Calculated properties

According to PBE0@PBE, a sheet of HfSSe (P3m1) (4 layers) (remark: doubtful) has a conduction band minimum below the vacuum level of 4.43 eV.